Calculated properties

* Zn9Ga4Te11 [Pmm2, orthorhombic]: HSE06 calculated minimum direct band gap 0.91 eV, calculated E_gap with SO coupling 0.90 eV